DFT results

We ran DFT (PBEsol) on β-germanium(IV) nitride (P63/m) (remark: doubtful) and found that its harmonic mean of the directional hole effective masses is 5.751 m₀.
When HfGe2TiO8 (C2/m) (-1% (010) biaxial strain) is calculated with DFT (PBEsol), the mean atomic volume is 10 Å^3/atom.
We ran DFT (PBEsol) on Sn2Ge5Si (P3m1) (-0.8% (0001) biaxial strain) and found that its length of lattice vector a is 4.108 Å, its lattice parameter c is 13.68 Å, its calculated density is 5.221 g cm⁻³, its mean NN distance is 2.487 Å, its shortest Ge–neighbor distance in the first coordination shell is 2.421 Å and its maximum distance from Ge to its first-shell neighbors is 2.649 Å.
We ran DFT (PBEsol) on indium disilicate (C2/m) (-1.2% [100] uniaxial strain) and found that its maximum distance from Si to its first-shell neighbors is 1.647 Å and its strain averaged over the two transverse directions is 0.417 %.
We ran MACE-MPA-0 (machine-learned potential) on Ti3Ta3Al2C4 (P-3m1) (+1.6% (11-20) biaxial strain) and found that its elastic strain energy is 7.660 meV per atom and its average in-plane stress (tensile positive) is 5.782 GPa.
We ran rVV10 on a sheet of PtO2 and found that its EA is 5.3 eV.
When Cd4SSe2Te (Pm) is calculated with PET-OMat-S+D3(BJ) (machine-learned potential), the G_VRH is 13.56 GPa and the polycrystalline Young's modulus (Hill) is 37.23 GPa.
We ran GW (G0W0@PBE) on Ga4TeSe3 (P3m1) (+1% (0001) biaxial strain) and found that its calculated band gap is 0.9 eV.
When GeSi7C8 (P3m1) is calculated with PET-OMAD-S (machine-learned potential), the G_VRH is 170.0 GPa, the polycrystalline Young's modulus (Hill) is 401.0 GPa, the C11 is 456.3 GPa, the C12 is 110.7 GPa, the C13 is 58.65 GPa and the C33 is 508.0 GPa.
When Co2NiCu (I4/mmm) is calculated with DFT (PBEsol), the c-axis Drude plasma frequency is 6.103 eV, the orientationally averaged ρλ figure of merit is 6.423 10⁻¹⁶ Ω m², the (ρλ)_ab is 6.173 10⁻¹⁶ Ω m² and the ρλ figure of merit for c-axis transport is 6.988 10⁻¹⁶ Ω m².
When cubic gallium(III) arsenide (+3% [110] uniaxial strain) is calculated with DFT (PBE), the calculated density is 4.926 g cm⁻³, the mean NN distance is 2.499 Å, the shortest As–neighbor distance in the first coordination shell is 2.499 Å, the maximum distance from As to its first-shell neighbors is 2.525 Å and the strain averaged over the two transverse directions is -0.656 %. In experiments on unstrained GaAs (cubic, F-43m), the density is 5.32 g/cm³ (298 K).
When Zn3SeTe2 (P3m1) is calculated with DFT (PBEsol), the calculated density is 5.655 g cm⁻³, the mean NN distance is 2.529 Å, the length of lattice vector a is 4.190 Å, the lattice parameter c is 10.24 Å and the ⟨d_NN⟩ (Zn site, 4-fold coordination) is 2.566 Å.
When RuAl2 (I4/mmm) (P = 12 GPa) is calculated with MACE-MPA-0 (machine-learned potential), the mean atomic volume is 13 Å^3/atom.
We ran DFT (PBE) on WGe2 (I4/mmm) (at 3 GPa) and found that its N(E) within ~0.2 eV of E_F is 0.301 states/eV per atom and its Fermi velocity averaged over the Fermi surface is 4.690 10⁵ m/s.
We ran HSE06@PBE on Ag2TaNbO6 (R3) and found that its calculated band gap is 3.7 eV.
When zinc blende cadmium telluride (-0.5% [111] uniaxial strain) is calculated with DFT (PBE), the elastic strain energy is 0.129 meV per atom and the σ_uniaxial (tensile > 0) is -0.224 GPa.